DFT results

Q: What does GW (G0W0@r²SCAN) give for triclinic AgMnInS₃ (P1) ((001)-plane biaxial strain: +1%)?
A: The calculated energy band gap is 1.52 eV.

Task: estimate the rev-vdW-DF2 result for TeSe2 (R-3m) (+1% uniaxial strain along [1-100]).
Answer: strain energy 0.499 meV/atom and stress along the uniaxial loading direction (positive for tension) 0.604 GPa